At the HSEsol level, Cd substituting for Au in Ni2AuSn4 [R-3m] (1 in 4) shows a D(E) averaged from about 0.4 eV below to about 0.4 eV above E_F of 0.297 states/eV per atom.

At the PBEsol level, Pd₄Ag₂Au [C2] shows a D(E) averaged from about 0.4 eV below to about 0.4 eV above E_F of 0.990 states/eV per atom and a formation energy referenced to the Immm phases of Pd₄Au₃ and Pd₄Ag₃ of -6.439 meV atom⁻¹.

At the vdW-DF2 level, Nb₈ReN₉ [R3m] (dopants on mutually distant sites) shows a D(E) averaged from about 0.4 eV below to about 0.4 eV above E_F of 0.311 states/eV per atom.

According to BLYP+SOC, Fe incorporated on the Al sublattice in Ca₃AlO [Pm3̄m] (x_Fe = 12.5%) has a D(E) averaged from about 0.4 eV below to about 0.4 eV above E_F of 0.649 states/eV per atom, a highest spin moment of any atom of 2.363 μ_B and a maximum absolute local orbital moment of 0.205 μ_B.

At the HSE06 level, La incorporated on the Y sublattice in YFePd₆ [P4/mmm] (1 out of 4) shows a D(E) averaged from about 0.4 eV below to about 0.4 eV above E_F of 0.411 states/eV per atom, a spin polarisation near the Fermi level of -24.73 %, a total magnetic moment per cell of 17.76 μ_B and a highest spin moment of any atom of 3.938 μ_B.

According to SG4, Ta substituting for Ti (site 1 of 4) in Ti5Mo3 [Pmm2] (1 in 20) has a D(E) averaged from about 0.4 eV below to about 0.4 eV above E_F of 1.434 states/eV per atom.

At the WC level, Rb incorporated on the K sublattice in KAg₂ [P6₃/mmc] (1 out of 12) shows a D(E) averaged from about 0.4 eV below to about 0.4 eV above E_F of 0.300 states/eV per atom.

According to MS0, Pd incorporated on the Ni sublattice in NiSi [Pmmn] (1 out of 16) has a D(E) averaged from about 0.4 eV below to about 0.4 eV above E_F of 0.261 states/eV per atom.

At the r2SCAN level, Sn incorporated on the Ti sublattice (site 3 of 3) in Ti₂Se₃ [R3̄] (x_Sn = 25%) (remark: doubtful: the average over energy may be far from the value at the Fermi level itself, and can even change the other way) shows a D(E) averaged from about 0.4 eV below to about 0.4 eV above E_F of 0.598 states/eV per atom.

According to HSE06, Ba3YNb2O9 [P-3m1] has a D(E) averaged from about 0.4 eV below to about 0.4 eV above E_F of 0.213 states/eV per atom.

At the HSE06 level, a neutral Ge vacancy in Sr2Ga2Ge [C2/m] (30-atom cell) shows a D(E) averaged from about 0.4 eV below to about 0.4 eV above E_F of 0.372 states/eV per atom.

According to SCAN+rVV10, Co incorporated on the Ni sublattice in Nb₅Ni₄P₄ [P1̄] (1 out of 8) has a D(E) averaged from about 0.4 eV below to about 0.4 eV above E_F of 0.503 states/eV per atom.

According to HSE06, Si incorporated on the Al sublattice in BaCuZnAl [R3m] (1 out of 8) has a D(E) averaged from about 0.4 eV below to about 0.4 eV above E_F of 0.443 states/eV per atom.

According to HSE06, Ba substituting for Zr in Zr2Si [I4/mcm] (1 in 16) has a D(E) averaged from about 0.4 eV below to about 0.4 eV above E_F of 0.499 states/eV per atom.

At the HSE06 level, Ta incorporated on the Cu sublattice in Au₃Cu [Pm3̄m] (1 out of 8) shows a D(E) averaged from about 0.4 eV below to about 0.4 eV above E_F of 0.346 states/eV per atom.

At the r2SCAN level, a neutral C vacancy (next to 2 Nb, 2 Ta and 2 Ti) in ordered TiTa₀.₅Nb₀.₅C₂ [Pmmm] (32-atom host supercell) shows a D(E) averaged from about 0.4 eV below to about 0.4 eV above E_F of 0.282 states/eV per atom.